Crystal  Space group  Method  Remark  Debye temperature from elastic constants [K]
Zn₆Pd₅  C2/m, #12  GGA-PBEsol  doubtful: it relaxed to a cell whose proportions differ from the given one's by over 8%  274.7
Al₅Pd₆  Immm, #71  GGA-PBEsol  -  318.7
Al₆Ni₃Ti  Amm2, #38  MEAM (force field)  -  463.5
Sc₄Y₄As₄Bi₃Sb  R3m, #160  GGA-PBEsol  -  280.4
SnC₃Si₁₂  Fmm2, #42  PET-MAD-S 1.6 (machine-learned potential)  -  614.1
NiRuTi₂Sb₂  I4̄2d, #122  GGA-PBEsol  -  373.1
PbCsSe₃  P1̄, #2  PET-OMAD-S (machine-learned potential)  -  112.5
PtCoLa₂Ge₄  Amm2, #38  GGA-PBEsol  -  300.3